First-principles data

We ran r2SCAN meta-GGA on O at the asymmetric 52.2° grain boundary (3 -4 0)/(2 -11 10) (Σ75) in CsCl-type RuAl (lowest arrangement found, 1.5 solute atoms per nm²) and found that its shortest oxygen-aluminum distance is 1.78 Å, its average atoms-in-molecules (AIM) charge of the O solutes is -1.55 e and its average Voronoi volume of the O solute atoms is 11.2 Å^3.

When interstitial O paired with Si substituting for Al in aluminium (Al) [Fm-3m, #225] (cell with 108 lattice sites, defect–defect distance 3.29 Å, 2 bridging host atoms, O 4-fold coordinated to Al) is calculated with r2SCAN meta-GGA, the shortest oxygen-aluminum distance is 1.87 Å.

We ran r2SCAN meta-GGA on the asymmetric (-5 -3 4)/(-3 2 1) boundary between θ-CuAl2 grains misoriented by 31° with oxygen in interstitial boundary sites (site 80 of 88, sorted from most to least stable with an ML potential, 0.91 solute atoms nm⁻²) and found that its shortest oxygen-aluminum distance is 1.83 Å and its volume of the Voronoi polyhedron around the O solute is 9.6 Å^3.

When interstitial O at the Σ7 (321)[-111] symmetric tilt grain boundary in CsCl-type NiAl (solute coverage 1.09 atoms/nm²) is calculated with r2SCAN meta-GGA (remark: the solute changed the boundary's structure), the shortest oxygen-aluminum distance is 1.82 Å, the shortest oxygen-nickel distance is 1.92 Å, the Bader-analysis charge state of the oxygen solute (negative = electrons gained) is -1.73 e and the expansion normal to the boundary relative to the clean boundary is 0.13 Å.